First-principles data

## reduced-density amorphous InGaZnO4 (ρ = 5.53 g cm⁻³), Zn atom (with a share of the trapped electrons; neighbours O at 1.96, 2.09 and 2.34 Å; nearest metal Zn at 2.49 Å; 2.47 Å from the defect) at interstitial H (charge -1; as a hydroxyl; nearest metals Ga at 2.4 Å, Zn at 2.5 Å, Zn at 2.5 Å, Zn at 2.9 Å and Ga at 3.1 Å)
r²SCAN results
remark: not checked against measurements; a learned potential made the glass; it may ionize in a larger cell; metals trap two of the electrons, and in HSE06 such forms are almost never as stable as charge +1; includes a lasting rearrangement of the glass; without the cell's charged background, about 0.2 eV higher per unit of positive charge; with the core hole its sign may differ
Zn 1s binding energy shift without final-state effects, relative to the Zn average in the defect-free film: 0.57 eV
initial-state Zn 1s core-level shift (CLS) from the same atom's binding energy in the pristine structure: 0.88 eV

## hydroxylated α-cristobalite SiO2(101) (single silanols, 4.9 OH/nm²), band of the bend of OH bonded to Si (mixed with the Si-O stretch of OH bonded to Si; the higher in wavenumber of 2 such; 4 modes per cell) at the reacting site after the step Hf-O-H* + HfCl4 → Hf-O-HfCl3* + HCl (earlier: HfCl4 binds at O-H and loses Cl as HCl, then H2O replaces the grafted group's Cl with OH, releasing HCl (three times)), computational cell 1.6 nm² in area
GGA-PBEsol results
remark: such values missed their lab check in r2SCAN+rVV10; the product may have lower forms
intensity-weighted average harmonic wavenumber: 915 cm^-1